First-principles data

trechmannite (AgAsS2) by r2SCAN meta-GGA => band gap's slope at 300 K -0.61 meV/K, band gap's zero point shift -148 meV, band gap's shift at 300 K -272 meV, band gap's change from 0 to 300 K -124 meV, mean electronic permittivity 7.70
CuAu-ordered GaSb0.5As0.5 (P-4m2, no. 115) by r2SCAN meta-GGA => band gap's slope at 300 K -0.30 meV/K, band gap's zero point shift -42 meV, band gap's shift at 300 K -105 meV, band gap's change from 0 to 300 K -63 meV, mean electronic permittivity 14.20
scheelite-type HfGeO4 by r2SCAN meta-GGA => band gap's slope at 300 K -0.79 meV/K, band gap's zero point shift -622 meV, band gap's shift at 300 K -743 meV, band gap's change from 0 to 300 K -121 meV, mean electronic permittivity 4.30
Sr2MgWO6 (I4/m) by r2SCAN meta-GGA => band gap's slope at 300 K (by vibrations at a fixed lattice) -0.59 meV/K, band gap's zero point shift (by vibrations at a fixed lattice) -539 meV, band gap's shift at 300 K (by vibrations at a fixed lattice) -631 meV
ordered MgSn0.5Si0.5P2 (I-4, no. 82) by r2SCAN meta-GGA => band gap's slope at 300 K -0.43 meV/K, band gap's zero point shift -87 meV, band gap's shift at 300 K -175 meV, band gap's change from 0 to 300 K -88 meV, mean electronic permittivity 8.00
LiAlMo2O8 (P-1) by r2SCAN meta-GGA => band gap's slope at 300 K -1.43 meV/K, band gap's zero point shift -922 meV, band gap's shift at 300 K -1205 meV, band gap's change from 0 to 300 K -283 meV, mean electronic permittivity 3.40
MgZnTe2 (I-42d) by r2SCAN meta-GGA => band gap's slope at 300 K -0.65 meV/K, band gap's zero point shift -88 meV, band gap's shift at 300 K -235 meV, band gap's change from 0 to 300 K -147 meV, mean electronic permittivity 6.20
GaCuTeSe (Cc, no. 9) by r2SCAN meta-GGA => band gap's slope at 300 K -0.26 meV/K, band gap's zero point shift -43 meV, band gap's shift at 300 K -96 meV, band gap's change from 0 to 300 K -53 meV, mean electronic permittivity 10.60